Computed values

Crystal & Symmetry & Method & Result \\
\hline
CdLaZnIn2 & I-4m2 & OFR2 & near-Fermi-level density of states (DOS, window half-width ≈ 0.2 eV) 0.276 states/eV per atom \\
SnMnIn & P4/nmm & PET-OMat-S (machine-learned potential) & C44 28.90 GPa; polycrystalline Poisson's ratio ν (Hill average) 0.266; longitudinal sound velocity v$_{l}$ (polycrystalline) 3.568 km s⁻¹; aggregate shear-wave velocity V$_{S}$ 2.014 km s⁻¹; θ$_{D}$ from the mean sound velocity 240.7 K \\